When AuIrLa2 [R-3m, rhombohedral] is calculated with r2SCAN meta-GGA, the 400–700 nm absorption cross section per volume of a sphere in water in the small-particle limit is 17 μm²/μm³ and the 700–1350 nm absorption cross section per volume of a sphere in water in the small-particle limit is 5.5 μm²/μm³.
We ran r2SCAN meta-GGA on AuLa2Rh [Amm2, orthorhombic] and found that its 400–700 nm absorption cross section per volume of a sphere in water in the small-particle limit is 18 μm²/μm³ and its 700–1350 nm absorption cross section per volume of a sphere in water in the small-particle limit is 6.3 μm²/μm³.
We ran r2SCAN meta-GGA on NRhV3 [Pm-3m, cubic] and found that its 400–700 nm absorption cross section per volume of a sphere in water in the small-particle limit is 11 μm²/μm³ and its 700–1350 nm absorption cross section per volume of a sphere in water in the small-particle limit is 3.6 μm²/μm³.
When CdLuRbTe3 [Cmcm, orthorhombic] is calculated with r2SCAN+rVV10, the NN Cd–Te separation is 2.78 Å, the NN Lu–Te separation is 3.06 Å and the NN Rb–Te separation is 3.66 Å.